Relaxed structures from a DFT study of N on C's site next to interstitial N in SiC (P63mc)

They can include metastable forms and reference structures, such as a clean host or a free molecule. Learned potentials proposed many of the starting structures, and made any amorphous part.

A periodic cell (C199N2Si200), relaxed in HSE06:
401
Lattice="15.3642 0 0 -7.6821 13.3058 0 0 0 20.1129" pbc="T T T"
Si 0 0 0
Si 3.072 0.001 0.001
Si 6.145 0.003 0.001
Si 9.219 0.003 0.001
Si 12.293 0.001 0.001
Si 4.609 2.663 0.001
Si 7.682 2.663 0.003
Si 10.755 2.663 0.001
Si 6.146 5.324 0
Si 9.219 5.324 0
Si 7.682 7.984 0
Si -6.146 10.644 0.001
Si 6.146 10.645 0.001
C 0 0.003 1.886
C 3.071 0.005 1.887
C 6.145 0.007 1.887
C 9.22 0.007 1.887
C 12.294 0.005 1.887
C -1.536 2.666 1.882
C 1.536 2.666 1.882
C 4.608 2.667 1.886
C 7.682 2.666 1.889
C 10.756 2.667 1.886
C -3.074 5.329 1.879
C 0 5.333 1.876
C 3.074 5.329 1.879
C 6.145 5.327 1.886
C 9.219 5.327 1.886
C -4.61 7.988 1.883
C -1.542 7.995 1.87
C 1.542 7.995 1.87
C 4.61 7.988 1.883
C 7.682 7.987 1.886
C -6.146 10.648 1.887
C 6.147 10.648 1.887
C -3.075 10.652 1.882
C 0 10.654 1.88
C 3.075 10.652 1.882
Si 0 1.778 2.511
Si 3.072 1.78 2.514
Si 6.144 1.781 2.517
Si 9.22 1.781 2.517
Si 12.293 1.78 2.514
Si -1.538 4.442 2.503
Si 1.538 4.442 2.503
Si 4.608 4.441 2.514
Si 7.682 4.441 2.516
Si 10.756 4.441 2.514
Si -3.072 7.103 2.508
Si 0 7.119 2.485
Si 3.072 7.103 2.508
Si 6.145 7.101 2.514
Si 9.219 7.101 2.514
Si -4.609 9.763 2.513
Si -1.537 9.769 2.505
Si 1.538 9.769 2.505
Si 4.609 9.763 2.513
Si 7.682 9.761 2.516
Si -6.147 12.423 2.517
Si -3.074 12.426 2.514
Si 0 12.428 2.513
Si 3.075 12.426 2.514
Si 6.147 12.423 2.517
C 0 1.778 4.402
C 3.071 1.783 4.406
C 6.143 1.786 4.411
C 9.221 1.786 4.411
C 12.294 1.783 4.406
C -1.534 4.448 4.391
C 1.534 4.448 4.391
C 4.606 4.444 4.407
C 7.682 4.443 4.408
C 10.758 4.444 4.407
C -3.07 7.106 4.401
C 0 7.143 4.359
C 3.07 7.106 4.401
C 6.145 7.102 4.406
C 9.22 7.102 4.406
C -4.609 9.765 4.405
C -1.538 9.779 4.395
C 1.538 9.779 4.395
C 4.609 9.765 4.405
C 7.682 9.762 4.408
C -6.147 12.424 4.41
C -3.075 12.432 4.405
C 0 12.435 4.404
C 3.076 12.432 4.405
C 6.147 12.424 4.41
Si 0 0.006 5.035
Si 3.07 0.009 5.031
Si 6.144 0.012 5.028
Si 9.221 0.012 5.028
Si 12.294 0.009 5.031
Si -1.534 2.669 5.019
Si 1.534 2.669 5.019
Si 4.604 2.671 5.034
Si 7.682 2.67 5.031
Si 10.761 2.671 5.034
Si -3.068 5.331 5.024
Si 3.068 5.331 5.024
Si 6.144 5.329 5.028
Si 9.22 5.329 5.028
Si 0 5.379 4.958
Si -4.607 7.99 5.026
Si -1.536 8.009 5.01
Si 1.536 8.009 5.01
Si 4.608 7.99 5.026
Si 7.682 7.987 5.028
Si -6.145 10.649 5.029
Si 6.146 10.649 5.029
Si -3.074 10.659 5.023
Si 0 10.662 5.02
Si 3.074 10.659 5.023
C 0 5.438 6.799
C 0 0.001 6.927
C 3.066 0.012 6.916
C 6.143 0.014 6.914
C 9.221 0.014 6.914
C 12.298 0.012 6.916
C -1.516 2.677 6.912
C 1.517 2.677 6.912
C 4.595 2.672 6.924
C 7.682 2.67 6.918
C 10.769 2.672 6.924
C -3.065 5.33 6.915
C 3.065 5.33 6.915
C 6.143 5.326 6.914
C 9.222 5.326 6.914
C -4.607 7.988 6.912
C -1.54 8.024 6.894
C 1.54 8.024 6.894
C 4.607 7.988 6.912
C 7.682 7.984 6.913
C -6.145 10.646 6.916
C 6.145 10.646 6.916
C -3.075 10.663 6.908
C 0 10.668 6.906
C 3.075 10.663 6.908
Si 0 3.682 7.38
Si 4.603 0.894 7.546
Si 7.682 0.896 7.544
Si 10.762 0.894 7.546
Si 6.138 3.553 7.545
Si 9.226 3.553 7.545
Si 4.604 6.212 7.541
Si 7.682 6.209 7.543
Si 10.76 6.212 7.542
Si -1.539 6.256 7.511
Si 1.539 6.256 7.511
Si -3.076 8.892 7.535
Si 0 8.898 7.532
Si 3.076 8.892 7.535
Si 6.145 8.869 7.542
Si 9.219 8.869 7.542
Si -4.611 11.539 7.543
Si -1.538 11.546 7.54
Si 1.539 11.546 7.54
Si 4.611 11.539 7.543
Si 7.682 11.527 7.547
Si 1.528 0.894 7.561
Si 13.837 0.894 7.561
Si 3.044 3.554 7.552
Si 12.321 3.554 7.552
N 0 4.134 9.007
C 4.607 0.881 9.44
C 7.682 0.89 9.437
C 10.758 0.881 9.44
C 6.133 3.543 9.438
C 9.232 3.543 9.438
C 4.598 6.195 9.433
C 7.682 6.197 9.435
C 10.767 6.195 9.433
C -1.57 6.313 9.41
C 1.57 6.312 9.41
C -3.086 8.893 9.427
C 0 8.902 9.428
C 3.086 8.893 9.427
C 6.144 8.851 9.434
C 9.22 8.851 9.434
C -4.6 11.5 9.435
C -1.538 11.541 9.434
C 1.539 11.541 9.434
C 4.6 11.5 9.435
C 7.682 11.49 9.438
C 1.576 0.773 9.453
C 13.788 0.773 9.453
C 3.008 3.525 9.452
C 12.357 3.525 9.452
N 0 2.926 9.701
Si -3.043 5.325 10.049
Si 3.043 5.325 10.049
Si 0 5.533 9.985
Si -1.553 8.042 10.049
Si 1.554 8.042 10.049
Si 6.147 0.005 10.059
Si 9.217 0.005 10.059
Si 1.592 2.482 10.148
Si 13.773 2.482 10.148
Si 4.592 2.654 10.063
Si 7.682 2.661 10.058
Si 10.773 2.654 10.063
Si 6.139 5.317 10.056
Si 9.225 5.317 10.056
Si -4.603 7.975 10.052
Si 4.603 7.975 10.052
Si 7.682 7.97 10.055
Si -3.07 10.644 10.057
Si 3.07 10.644 10.057
Si 6.14 10.62 10.057
Si 9.224 10.62 10.057
Si 0 10.664 10.054
Si -4.581 13.248 10.069
Si 4.581 13.248 10.069
Si 7.682 13.247 10.066
C 4.609 2.651 11.95
C 7.682 2.658 11.943
C 10.756 2.651 11.95
C -3.066 5.314 11.934
C 0 5.289 11.867
C 3.066 5.314 11.934
C 6.143 5.315 11.942
C 9.221 5.315 11.942
C -4.605 7.974 11.939
C -1.535 7.985 11.937
C 1.535 7.985 11.937
C 4.605 7.974 11.939
C 7.682 7.973 11.942
C -3.067 10.636 11.945
C 0 10.645 11.943
C 3.067 10.636 11.945
C 6.143 10.629 11.944
C 9.222 10.629 11.944
C -1.535 13.302 11.947
C 1.535 13.302 11.947
C 1.565 2.607 12.003
C 13.799 2.607 12.003
C -4.596 13.282 11.958
C 4.596 13.282 11.958
C 7.682 13.279 11.953
Si -1.538 4.409 12.548
Si 1.539 4.409 12.547
Si 0 7.083 12.548
Si 0 1.74 12.602
Si 3.097 1.743 12.61
Si 12.268 1.743 12.61
Si 6.149 1.77 12.574
Si 9.216 1.77 12.574
Si 4.606 4.428 12.569
Si 7.682 4.431 12.571
Si 10.759 4.428 12.569
Si -3.068 7.089 12.565
Si 3.068 7.089 12.565
Si 6.144 7.089 12.569
Si 9.221 7.089 12.569
Si -4.604 9.747 12.572
Si 4.604 9.747 12.572
Si 7.682 9.746 12.572
Si -1.532 9.754 12.575
Si 1.532 9.754 12.575
Si -6.139 12.4 12.58
Si -3.064 12.404 12.582
Si 0 12.417 12.575
Si 3.064 12.404 12.582
Si 6.14 12.4 12.58
C -1.532 4.424 14.447
C 1.532 4.424 14.447
C 0 7.08 14.444
C 0 1.756 14.483
C 3.085 1.757 14.489
C 6.148 1.769 14.467
C 9.217 1.769 14.467
C 12.279 1.757 14.489
C 4.607 4.428 14.462
C 7.682 4.431 14.463
C 10.757 4.428 14.462
C -3.071 7.089 14.457
C 3.071 7.089 14.457
C 6.145 7.09 14.461
C 9.22 7.09 14.461
C -4.606 9.75 14.464
C 4.607 9.75 14.464
C 7.682 9.75 14.464
C -1.533 9.751 14.465
C 1.534 9.751 14.465
C -6.143 12.408 14.471
C -3.067 12.409 14.472
C 0 12.414 14.467
C 3.067 12.409 14.472
C 6.143 12.408 14.471
Si 1.539 2.65 15.086
Si 4.615 2.655 15.094
Si 7.682 2.658 15.087
Si 10.75 2.655 15.094
Si 13.825 2.65 15.086
Si -3.069 5.314 15.076
Si 0 5.31 15.075
Si 3.069 5.314 15.076
Si 6.145 5.317 15.083
Si 9.22 5.317 15.083
Si -1.534 7.974 15.076
Si 1.534 7.974 15.076
Si 4.608 7.976 15.082
Si 7.682 7.976 15.084
Si 10.757 7.976 15.082
Si -3.07 10.636 15.088
Si 0 10.64 15.086
Si 3.07 10.636 15.088
Si 6.144 10.635 15.087
Si 9.22 10.635 15.087
Si -4.604 13.292 15.098
Si -1.534 13.301 15.09
Si 1.535 13.301 15.089
Si 4.604 13.292 15.098
Si 7.682 13.291 15.095
C 1.538 2.658 16.971
C 4.612 2.659 16.977
C 7.682 2.66 16.973
C 10.752 2.659 16.977
C 13.827 2.658 16.971
C -3.071 5.318 16.964
C 0 5.317 16.962
C 3.071 5.318 16.964
C 6.146 5.319 16.969
C 9.219 5.319 16.969
C -1.535 7.979 16.963
C 1.535 7.979 16.963
C 4.609 7.979 16.967
C 7.682 7.979 16.97
C 10.756 7.979 16.967
C -3.072 10.641 16.972
C 0 10.643 16.971
C 3.072 10.641 16.972
C 6.145 10.639 16.973
C 9.219 10.639 16.973
C -4.608 13.299 16.979
C -1.536 13.304 16.974
C 1.536 13.304 16.974
C 4.608 13.299 16.979
C 7.682 13.298 16.978
Si 1.537 0.883 17.602
Si 4.61 0.885 17.604
Si 7.682 0.886 17.603
Si 10.755 0.885 17.604
Si 13.828 0.883 17.602
Si 0 3.545 17.596
Si 3.073 3.546 17.599
Si 6.147 3.547 17.603
Si 9.218 3.547 17.603
Si 12.291 3.546 17.599
Si -1.536 6.206 17.592
Si 1.536 6.206 17.592
Si 4.608 6.206 17.595
Si 7.682 6.206 17.599
Si 10.756 6.206 17.595
Si -3.072 8.867 17.594
Si 0 8.868 17.593
Si 3.072 8.867 17.594
Si 6.145 8.866 17.599
Si 9.219 8.866 17.599
Si -4.609 11.526 17.603
Si -1.537 11.53 17.6
Si 1.537 11.53 17.6
Si 4.61 11.526 17.603
Si 7.682 11.525 17.603
C 1.536 0.888 19.492
C 4.609 0.888 19.494
C 7.682 0.889 19.494
C 10.756 0.889 19.494
C 13.828 0.888 19.492
C 0 3.55 19.488
C 3.073 3.55 19.49
C 6.146 3.55 19.494
C 9.218 3.55 19.494
C 12.291 3.55 19.49
C -1.537 6.211 19.484
C 1.537 6.211 19.484
C 4.61 6.21 19.487
C 7.682 6.21 19.491
C 10.755 6.21 19.487
C -3.075 8.873 19.485
C 0 8.873 19.484
C 3.075 8.873 19.485
C 6.146 8.87 19.491
C 9.218 8.87 19.491
C -4.611 11.532 19.493
C -1.537 11.534 19.491
C 1.537 11.534 19.491
C 4.611 11.532 19.493
C 7.682 11.531 19.494
Si -1.536 2.663 20.11
Si 1.536 2.663 20.11
Si -3.073 5.325 20.108
Si 0 5.325 20.105
Si 3.073 5.325 20.108
Si -4.609 7.985 20.11
Si -1.539 7.988 20.102
Si 1.539 7.988 20.102
Si 4.609 7.985 20.11
Si -3.074 10.647 20.11
Si 0 10.648 20.108
Si 3.074 10.647 20.11

A periodic cell (C199N2Si200, charge +2), relaxed in DD-r2SCAN (15.1% exact exchange):
401
Lattice="15.3472 0 0 -7.6736 13.2911 0 0 0 20.0951" pbc="T T T"
Si -3.07 5.316 -0.002
Si 0 5.316 -0.002
Si 4.604 7.977 -0.001
Si 7.673 7.977 -0.001
Si 6.139 10.635 0.001
C 0 0.005 1.884
C 3.069 0.006 1.882
C 6.138 0.01 1.879
C 9.208 0.006 1.882
C 12.277 0.005 1.884
C -1.535 2.662 1.883
C 1.534 2.663 1.881
C 4.601 2.668 1.876
C 7.676 2.668 1.876
C 10.743 2.663 1.881
C -3.069 5.32 1.884
C -0.001 5.32 1.884
C 3.067 5.323 1.881
C 6.138 5.324 1.879
C 9.209 5.323 1.881
C -4.604 7.979 1.883
C -1.535 7.977 1.881
C 1.533 7.979 1.883
C 4.603 7.981 1.884
C 7.674 7.981 1.884
C -6.14 10.638 1.883
C -3.07 10.639 1.883
C 0 10.639 1.883
C 3.07 10.638 1.883
C 6.138 10.638 1.886
Si -0.001 1.777 2.508
Si 3.067 1.78 2.501
Si 6.138 1.791 2.483
Si 9.21 1.78 2.501
Si 12.278 1.777 2.508
Si -1.535 4.434 2.509
Si 1.534 4.436 2.507
Si 4.603 4.442 2.5
Si 7.674 4.442 2.5
Si 10.743 4.436 2.507
Si -3.07 7.091 2.508
Si 0 7.091 2.508
Si 3.069 7.095 2.507
Si 6.138 7.097 2.507
Si 9.208 7.095 2.507
Si -1.535 9.747 2.498
Si -4.608 9.75 2.502
Si 1.538 9.75 2.502
Si 4.604 9.753 2.511
Si 7.673 9.753 2.51
Si -6.141 12.41 2.506
Si -3.071 12.412 2.492
Si 0.001 12.412 2.492
Si 3.071 12.41 2.506
Si 6.139 12.41 2.51
C 0 1.778 4.401
C 3.07 1.781 4.397
C 6.138 1.804 4.381
C 9.207 1.781 4.397
C 12.277 1.778 4.401
C -1.535 4.435 4.402
C 1.535 4.437 4.4
C 4.603 4.447 4.393
C 7.674 4.447 4.393
C 10.742 4.437 4.4
C -3.07 7.094 4.402
C -0.001 7.094 4.402
C 3.068 7.099 4.4
C 6.138 7.101 4.4
C 9.209 7.099 4.4
C -1.535 9.749 4.391
C -4.607 9.754 4.395
C 1.536 9.754 4.396
C 4.602 9.757 4.405
C 7.675 9.757 4.404
C -6.136 12.412 4.402
C -3.063 12.42 4.402
C -0.008 12.42 4.402
C 3.066 12.412 4.402
C 6.138 12.412 4.403
Si 6.138 0.049 4.919
Si -0.001 0.008 5.019
Si 3.064 0.011 5.008
Si 9.212 0.011 5.008
Si 12.278 0.008 5.019
Si -1.535 2.663 5.019
Si 1.531 2.667 5.016
Si 4.596 2.684 4.997
Si 7.681 2.684 4.997
Si 10.746 2.667 5.016
Si -3.069 5.32 5.019
Si -0.001 5.32 5.019
Si 3.067 5.329 5.014
Si 6.138 5.333 5.013
Si 9.21 5.329 5.014
Si -4.604 7.98 5.016
Si -1.535 7.974 5.015
Si 1.534 7.98 5.016
Si 4.603 7.985 5.02
Si 7.674 7.985 5.02
Si -6.139 10.641 5.021
Si -3.074 10.629 4.987
Si 0.003 10.63 4.987
Si 3.068 10.641 5.022
Si 6.138 10.641 5.022
N 6.138 0.088 6.788
C 0.006 0.004 6.906
C 3.094 0.003 6.903
C 9.183 0.003 6.904
C 12.271 0.004 6.906
C -1.535 2.66 6.905
C 1.538 2.662 6.903
C 4.614 2.676 6.885
C 7.663 2.676 6.885
C 10.739 2.662 6.903
C -3.071 5.32 6.906
C 0 5.32 6.906
C 3.07 5.328 6.9
C 6.138 5.334 6.9
C 9.207 5.328 6.9
C -4.599 7.99 6.904
C -1.535 7.979 6.91
C 1.528 7.991 6.904
C 4.602 7.986 6.906
C 7.675 7.986 6.906
C -6.127 10.644 6.912
C 3.056 10.644 6.913
C 6.138 10.641 6.909
C -3.051 10.663 6.884
C -0.02 10.664 6.885
Si -1.536 11.631 7.3
Si 1.535 0.895 7.535
Si 4.573 0.94 7.508
Si 7.704 0.94 7.508
Si 10.742 0.895 7.535
Si 13.812 0.89 7.535
Si -0.001 3.546 7.534
Si 12.279 3.546 7.534
Si 3.061 3.562 7.528
Si 6.138 3.575 7.528
Si 9.216 3.562 7.528
Si -1.535 6.197 7.536
Si 1.532 6.208 7.532
Si 4.602 6.216 7.533
Si 7.674 6.216 7.533
Si 10.745 6.208 7.532
Si -3.062 8.863 7.529
Si -0.009 8.864 7.529
Si 3.067 8.868 7.536
Si 6.138 8.869 7.536
Si 9.209 8.867 7.536
Si -4.591 11.521 7.542
Si 1.52 11.521 7.542
Si 4.601 11.524 7.536
Si 7.676 11.524 7.536
N -1.536 12.073 8.942
C 1.545 0.879 9.422
C 10.733 0.879 9.423
C 13.812 0.882 9.424
C 4.584 0.963 9.387
C 7.695 0.963 9.387
C 0.001 3.534 9.423
C 12.276 3.534 9.423
C 3.059 3.563 9.416
C 6.139 3.571 9.417
C 9.218 3.563 9.416
C -1.535 6.178 9.427
C 1.538 6.186 9.423
C 4.602 6.211 9.424
C 7.675 6.211 9.424
C 10.739 6.185 9.423
C -3.088 8.786 9.426
C 0.016 8.788 9.426
C 3.068 8.86 9.429
C 6.138 8.865 9.426
C 9.208 8.86 9.429
C -4.578 11.505 9.441
C 1.508 11.506 9.441
C 4.601 11.52 9.427
C 7.676 11.52 9.427
C -1.535 11.048 9.775
Si 0 -0.001 10.049
Si 3.077 0.001 10.048
Si 9.201 0.002 10.049
Si 12.277 -0.001 10.049
Si 6.14 0.23 9.997
Si 1.535 2.656 10.047
Si 4.589 2.72 10.043
Si 7.689 2.721 10.043
Si 10.742 2.657 10.047
Si 13.812 2.652 10.048
Si 3.071 5.321 10.049
Si 6.138 5.338 10.048
Si 9.206 5.321 10.049
Si 0.003 5.3 10.05
Si 12.274 5.3 10.05
Si -1.535 7.927 10.062
Si 1.565 7.932 10.057
Si 10.712 7.931 10.057
Si 4.608 7.978 10.052
Si 7.669 7.978 10.052
Si 3.083 10.627 10.058
Si 6.139 10.633 10.051
Si 9.194 10.627 10.058
Si -3.228 10.462 10.186
Si 0.158 10.464 10.189
C 1.537 2.652 11.927
C 4.605 2.655 11.92
C 7.673 2.655 11.92
C 10.74 2.653 11.927
C 13.812 2.653 11.93
C 0.002 5.307 11.932
C 3.073 5.309 11.93
C 6.139 5.316 11.93
C 9.204 5.309 11.93
C 12.275 5.307 11.932
C -1.535 7.958 11.94
C 1.543 7.96 11.941
C 4.605 7.972 11.934
C 7.672 7.972 11.934
C 10.734 7.959 11.94
C 3.072 10.626 11.94
C 6.139 10.632 11.932
C 9.205 10.625 11.939
C -1.535 13.248 11.855
C -7.672 13.288 11.93
C -4.599 13.286 11.923
C 1.529 13.287 11.923
C 4.602 13.288 11.93
C -3.101 10.588 12.02
C 0.032 10.588 12.022
Si 6.139 1.769 12.544
Si 0 1.768 12.562
Si 3.068 1.77 12.559
Si 9.209 1.77 12.559
Si 12.278 1.769 12.562
Si -1.535 4.422 12.563
Si 1.537 4.424 12.563
Si 4.607 4.43 12.564
Si 7.67 4.43 12.564
Si 10.74 4.424 12.563
Si -3.076 7.072 12.572
Si 0.006 7.072 12.572
Si 3.079 7.076 12.57
Si 6.139 7.087 12.566
Si 9.198 7.076 12.57
Si -4.643 9.715 12.615
Si -1.535 9.709 12.608
Si 1.574 9.715 12.616
Si 4.611 9.742 12.568
Si 7.666 9.742 12.568
Si -6.143 12.4 12.564
Si -3.082 12.39 12.558
Si 0.013 12.39 12.559
Si 3.073 12.4 12.564
Si 6.139 12.403 12.563
C 0 1.769 14.448
C 3.07 1.767 14.444
C 6.139 1.756 14.43
C 9.207 1.767 14.444
C 12.277 1.769 14.448
C 1.536 4.425 14.45
C 4.606 4.424 14.448
C 7.671 4.424 14.448
C 10.741 4.425 14.45
C -6.137 12.4 14.45
C -3.066 12.399 14.442
C -0.004 12.399 14.442
C 3.067 12.4 14.45
C -1.535 4.426 14.45
C -3.072 7.082 14.457
C 0.002 7.082 14.457
C 3.073 7.081 14.455
C 6.139 7.084 14.452
C 9.204 7.081 14.455
C -4.618 9.733 14.482
C -1.535 9.733 14.476
C 1.548 9.733 14.483
C 4.607 9.743 14.455
C 7.671 9.743 14.454
C 6.139 12.402 14.45
Si 1.534 2.654 15.071
Si 4.604 2.652 15.065
Si 7.674 2.652 15.065
Si 10.743 2.654 15.071
Si 13.812 2.654 15.072
Si 0.001 5.308 15.076
Si 3.071 5.309 15.075
Si 6.139 5.313 15.073
Si 9.206 5.309 15.075
Si 12.277 5.308 15.076
Si -1.535 7.96 15.087
Si 1.54 7.96 15.089
Si 4.606 7.971 15.077
Si 7.671 7.971 15.077
Si 10.737 7.96 15.089
Si -3.074 10.624 15.082
Si 0.004 10.624 15.082
Si 3.078 10.63 15.087
Si 6.139 10.631 15.077
Si 9.199 10.63 15.086
Si -4.604 13.288 15.07
Si -1.535 13.283 15.072
Si 1.535 13.288 15.071
Si 4.604 13.289 15.073
Si 7.673 13.289 15.073
C 4.606 2.654 16.948
C 7.671 2.654 16.948
C 1.535 2.655 16.953
C 10.742 2.655 16.953
C 13.812 2.656 16.954
C 0 5.312 16.957
C 3.07 5.313 16.955
C 6.139 5.315 16.954
C 9.207 5.313 16.955
C 12.277 5.312 16.957
C -1.535 7.969 16.964
C 1.536 7.969 16.965
C 4.604 7.974 16.958
C 7.673 7.974 16.958
C 10.742 7.969 16.965
C -3.071 10.631 16.96
C 0.001 10.631 16.96
C 3.073 10.633 16.964
C 6.139 10.633 16.958
C 9.205 10.633 16.963
C -7.674 13.289 16.955
C -4.603 13.288 16.952
C -1.535 13.288 16.951
C 1.533 13.288 16.952
C 4.604 13.289 16.955
Si 1.534 0.885 17.582
Si 4.604 0.885 17.579
Si 7.674 0.885 17.579
Si 10.743 0.885 17.582
Si 13.812 0.885 17.583
Si 0 3.541 17.583
Si 3.07 3.542 17.58
Si 6.139 3.543 17.578
Si 9.207 3.542 17.58
Si 12.277 3.541 17.583
Si -1.535 6.196 17.588
Si 1.535 6.197 17.588
Si 4.604 6.201 17.584
Si 7.673 6.201 17.584
Si 10.743 6.197 17.588
Si -3.071 8.857 17.588
Si 0 8.857 17.588
Si 3.071 8.859 17.589
Si 6.139 8.861 17.587
Si 9.206 8.859 17.588
Si -4.606 11.518 17.586
Si -1.535 11.517 17.584
Si 1.536 11.518 17.586
Si 4.606 11.519 17.588
Si 7.671 11.519 17.588
C 1.534 0.887 19.472
C 4.603 0.888 19.469
C 7.674 0.888 19.47
C 10.743 0.887 19.472
C 13.812 0.887 19.474
C 0 3.545 19.473
C 3.069 3.546 19.469
C 6.139 3.547 19.468
C 9.208 3.546 19.469
C 12.278 3.545 19.473
C -1.535 6.202 19.476
C 1.534 6.202 19.475
C 4.603 6.205 19.473
C 7.674 6.205 19.473
C 10.743 6.202 19.475
C -3.07 8.862 19.476
C -0.001 8.862 19.476
C 3.069 8.863 19.476
C 6.139 8.863 19.476
C 9.208 8.863 19.476
C -4.605 11.521 19.474
C -1.535 11.521 19.473
C 1.535 11.521 19.474
C 4.605 11.521 19.477
C 7.672 11.521 19.477
Si -0.001 0.002 20.093
Si 3.068 0.003 20.088
Si 6.139 0.004 20.084
Si 9.209 0.003 20.088
Si 12.278 0.002 20.093
Si -1.535 2.659 20.092
Si 1.534 2.66 20.09
Si 4.602 2.663 20.084
Si 7.675 2.663 20.084
Si 10.743 2.66 20.09
Si 3.069 5.319 20.091
Si 6.139 5.32 20.089
Si 9.208 5.319 20.09
Si -4.605 7.975 20.093
Si -1.535 7.974 20.092
Si 1.535 7.975 20.093
Si -6.141 10.635 20.093
Si -3.071 10.635 20.089
Si 0.001 10.635 20.089
Si 3.071 10.635 20.093
